Computed values

compound, theory, remark, incremental adsorption energy per atom for the last O atoms [eV], adsorption energy averaged over all adsorbed O atoms [eV]
O/Re(0001) after exposure to 1000 L of O₂ at 450 K, the mean of r2SCAN and BEEF-vdW, a saddle wasn't confirmed, -3.14, -3.35
oxygen on the Ir(111)-supported Pt monolayer following 100 L O₂ exposure at 300 K, the mean of r2SCAN and BEEF-vdW, -, -0.636, -0.567
"oxygen on a monolayer of Mo on W(110), after 30 L of O2 at 400 K", PET-MAD (a learned potential), -, -4.26, -4.71
oxygen on the Ru(0001)-supported Pt monolayer following 10 L O₂ exposure at 450 K, PET-MAD (a learned potential), -, -0.785, -1.30
"oxygen on a monolayer of Rh on Ir(111), after 10 L of O2 at 450 K", r2SCAN (VASP), -, -2.12, -2.15
O/W(110) after exposure to 2 L of O₂ at 450 K, "BEEF-vdW (VASP, hop ceiling: 10)", -, -3.92, -3.96
O/Ag(111) after exposure to 100 L of O₂ at 300 K, PET-MAD (a learned potential), -, -1.42, -1.42
O/Pt(111) at +2% strain after exposure to 300 L of O₂ at 600 K, BEEF-vdW (VASP), -, -1.11, -1.10
O/Mo(110) after exposure to 30 L of O₂ at 300 K, the mean of r2SCAN and BEEF-vdW, -, -3.22, -3.82
"oxygen on Zr(0001), after 30 L of O2 at 300 K", the mean of r2SCAN and BEEF-vdW, a bulk oxide is more stable, -4.82, -5.69
O/Nb(110) after exposure to 1 L of O₂ at 350 K, PET-MAD (a learned potential), -, -5.87, -5.86
O/Ru(0001) after exposure to 1 L of O₂ at 350 K, PET-MAD (a learned potential), -, -3.40, -3.60